Calculated properties

When Mg2MnAl2N5 in C2 is calculated with r2SCAN+rVV10, the largest atomic moment is 1.62 μB, the magnetisation is 0.21 T and the lead of parallel spins over the best other order is 1 meV per magnetic atom.
When orthorhombic Cs1 Fe1 S3 Sn1 in Cmcm is calculated with r2SCAN+rVV10, the largest atomic moment is 3.36 μB, the magnetisation is 0.00 T and the lead of parallel spins over the best other order is -147 meV per magnetic atom.